crystal  symmetry  functional  enthalpy of formation [eV per atom]
ZrNbAu  P4/nmm  r2SCAN meta-GGA  -0.37
Sr₂Cu₂GaAlO₇  Ima2  r2SCAN meta-GGA  -2.20
Na4Y3AsS8  R-3m  r2SCAN meta-GGA  -1.75
RbNa₂Si₁₇  Fd-3m  r2SCAN meta-GGA  -0.04
MgGa₂SiAs₄  I-42m  r2SCAN meta-GGA  -0.42
GdRhBr₆  C2  r²SCAN+rVV10  -1.29
Zr₂Ni₁₇  R-3m  r2SCAN meta-GGA  -0.15
C26H16N2S2  P-1  r²SCAN+rVV10  0.05
Nb₆InGa  R-3  r2SCAN meta-GGA  -0.14
Ag₂V₃SeS₆  Amm2  r2SCAN meta-GGA  -0.82
LaCu₂Zn  R3m  r2SCAN meta-GGA  -0.19
Y₂Rh₅Ga₂Sb  P4/mbm  r2SCAN meta-GGA  -0.87